Computed values

[HSE06] MgMnBi2S4Br2 (space group C2/m, No. 12) (remark: not the ground state): magnetic moment per atom = 0.50 μB/atom
[r2SCAN+rVV10] Ta4RhCo (space group P4/mcc, No. 124), cobalt-site iron, site fraction 1/4: substitutional energy = 0.60 eV
[r2SCAN] HgP2 (11-20) surface (space group P6_3/mmc, No. 194), 4.9 Å thick: computed VBM–CBM gap = 1.17 eV
[r2SCAN+SOC] Y4CSb2 (space group Fmmm, No. 69): computed VBM–CBM gap = 0.00 eV